VCu3 in P63/mmc was studied in PBEsol, where its heat of formation equals 0.19 eV atom⁻¹.
Within r²SCAN, Pb2SnCd2Se5 in I4mm is found to have a heat of formation of -0.58 eV atom⁻¹.
Within r²SCAN, CdGa3 in Cmmm (remark: doubtful: it relaxed to a cell whose proportions differ from the given one's by over 8%) is found to have a heat of formation of 0.14 eV atom⁻¹.
Within PET-OMAD-S (machine-learned potential), Tl2PbSe3 in C2/m is found to have a heat of formation of -0.34 eV atom⁻¹.